At the RPBE on r2SCAN+rVV10 geometries level, one Pt atom on free-standing monolayer 1H-MoS2 with two neighbouring empty S columns (remark: the same calculation in r2SCAN+rVV10 missed its lab check) shows a binding energy (at its deepest site, against the free atom, positive if bound) of 4.46 eV, an energy relative to the free atom (at the transition state for passing through) of -2.59 eV, an energy relative to an adatom on the pristine sheet (at its deepest site) of -2.32 eV and an energy relative to an adatom on the pristine sheet (at the transition state for passing through) of -0.45 eV.

According to rev-vdW-DF2 on r2SCAN+rVV10 geometries, a single Cl atom on freestanding pristine hexagonal 2L-SiO2 (remark: barely checked against measurements) has a binding energy (at its deepest site, against the free atom, positive if bound) of 0.39 eV and an energy relative to ½ Cl2 (at its deepest site) of 1.02 eV.

According to HSE06+rVV10 on r2SCAN+rVV10 geometries, one Al atom on free-standing monolayer h-BN with a four-atom hole (one N and its three neighbours) whose 6 rim atoms are replaced by O (remark: the same calculation in r2SCAN+rVV10 missed its lab check) has a binding energy (at its deepest site, against the free atom, positive if bound) of 0.43 eV, an energy relative to the free atom (at the transition state for passing through) of 0.03 eV, an energy relative to an adatom on the pristine sheet (at its deepest site) of -0.10 eV and an energy relative to an adatom on the pristine sheet (at the transition state for passing through) of 0.35 eV.

At the r²SCAN level, the interstitial-interstitial H–O complex in Al [Fm-3m, cubic] (pair at 2.22 Å in a cell of 108 lattice sites, bridged by 2 host atoms, 4 Al in the first shell of H, 4 in that of O) (remark: not checked against measurements) shows a binding energy (positive if they attract) of 0.171 eV.

At the RPBE-D3(0) on r2SCAN+rVV10 geometries level, a single Si atom on free-standing nanoporous graphene (one hexagon of six C atoms removed, 6 pore-edge atoms substituted by N) (remark: barely checked against measurements) shows a binding energy (at its deepest site, against the free atom, positive if bound) of 4.73 eV.

At the RPBE on r2SCAN+rVV10 geometries level, a single W adatom on free-standing pristine monolayer h-BN under 6% biaxial tensile strain (remark: the same calculation in r2SCAN+rVV10 missed its lab check) shows a binding energy (at its deepest site, against the free atom, positive if bound) of -0.01 eV and an energy relative to the free atom (at the transition state for passing through) of 2.21 eV.

At the r2SCAN+rVV10 level, one antimony atom on free-standing monolayer 1H-MoS2 with a vacancy of one molybdenum and three of its sulfur neighbours (cut from the upper face) (remark: this method missed its lab check) shows a binding energy (at its deepest site, against the free atom, positive if bound) of 2.59 eV, an energy relative to the free atom (at the transition state for passing through) of -1.46 eV, an energy relative to bulk Sb (at its deepest site) of 0.20 eV, an energy relative to bulk Sb (at the transition state for passing through) of 1.33 eV, an energy relative to an adatom on the pristine sheet (at its deepest site) of -2.31 eV and an energy relative to an adatom on the pristine sheet (at the transition state for passing through) of -1.18 eV.

At the HSE06+rVV10 on r2SCAN+rVV10 geometries level, one Cu atom on free-standing pristine monolayer 1H-WSe2, at 2% biaxial tension (remark: the same calculation in r2SCAN+rVV10 missed its lab check) shows a binding energy (at its deepest site, against the free atom, positive if bound) of 1.04 eV and an energy relative to the free atom (at the transition state for passing through) of 0.63 eV.

According to RPBE on r2SCAN+rVV10 geometries, single Fe atom on free-standing graphene with a six-atom vacancy (one ring removed) whose 6 edge atoms are each terminated by one F (remark: the same calculation in r2SCAN+rVV10 missed its lab check; a lower state that displaces an atom of the sheet isn't counted) has a binding energy (at its deepest site, against the free atom, positive if bound) of 0.25 eV and an energy relative to an adatom on the pristine sheet (at its deepest site) of -0.27 eV.

At the PBEsol on rescaled r2SCAN geometries level, the substitutional Al-Ti pair (both on Cu sites) in Cu [Fm-3m, cubic] (108-site supercell, pair separation 3.55 Å, lattice-site separation 3.57 Å, 4 common host neighbors) (remark: the same calculation in r2SCAN missed its lab check on indium's pairs in Cu and Ag) shows a binding energy (positive if they attract) of 0.030 eV.

According to RPBE on r2SCAN+rVV10 geometries, Zn adatom on free-standing graphene with a hexavacancy (one six-membered ring missing) whose 6 rim atoms are replaced by N (remark: the same calculation in r2SCAN+rVV10 missed its lab check) has a binding energy (at its deepest site, against the free atom, positive if bound) of 0.83 eV and an energy relative to an adatom on the pristine sheet (at its deepest site) of -0.93 eV.

According to RPBE on r2SCAN+rVV10 geometries, one Bi atom on suspended single-layer h-BN with a double vacancy (remark: the same calculation in r2SCAN+rVV10 missed its lab check) has a binding energy (at its deepest site, against the free atom, positive if bound) of 4.17 eV, an energy relative to the free atom (at the transition state for passing through) of -1.46 eV, an energy relative to an adatom on the pristine sheet (at its deepest site) of -4.29 eV and an energy relative to an adatom on the pristine sheet (at the transition state for passing through) of -1.58 eV.

According to rev-vdW-DF2 on r2SCAN+rVV10 geometries, individual In atom on a free-standing 1H-WSe2 monolayer in which O occupies one Se site of the upper Se plane (remark: the same calculation in r2SCAN+rVV10 missed its lab check) has a binding energy (at its deepest site, against the free atom, positive if bound) of 1.15 eV, an energy relative to the free atom (at the transition state for passing through) of 4.69 eV, an energy relative to an adatom on the pristine sheet (at its deepest site) of -0.43 eV and an energy relative to an adatom on the pristine sheet (at the transition state for passing through) of 5.40 eV.

According to r2SCAN+rVV10, one Mo atom on a free-standing trigonal-prismatic (1H) MoS2 monolayer with two adjacent S top-bottom pairs missing (remark: this method missed its lab check) has a binding energy (at its deepest site, against the free atom, positive if bound) of 4.87 eV, an energy relative to bulk Mo (at its deepest site) of 1.12 eV and an energy relative to an adatom on the pristine sheet (at its deepest site) of -3.69 eV.

At the RPBE on r2SCAN+rVV10 geometries level, a single Ca atom on freestanding monolayer h-BN with a single B vacancy whose 3 rim atoms are exchanged for O (remark: the same calculation in r2SCAN+rVV10 missed its lab check) shows a binding energy (at its deepest site, against the free atom, positive if bound) of 0.02 eV, an energy relative to the free atom (at the transition state for passing through) of 2.43 eV, an energy relative to an adatom on the pristine sheet (at its deepest site) of -0.12 eV and an energy relative to an adatom on the pristine sheet (at the transition state for passing through) of 2.33 eV.

According to RPBE on r2SCAN+rVV10 geometries, one Bi atom on free-standing monolayer 1H-MoTe2 with two Te vacancies, one in each face and as close as they can be (remark: the same calculation in r2SCAN+rVV10 missed its lab check) has a binding energy (at its deepest site, against the free atom, positive if bound) of 1.94 eV, an energy relative to the free atom (at the transition state for passing through) of -1.09 eV, an energy relative to an adatom on the pristine sheet (at its deepest site) of -1.93 eV and an energy relative to an adatom on the pristine sheet (at the transition state for passing through) of -1.09 eV.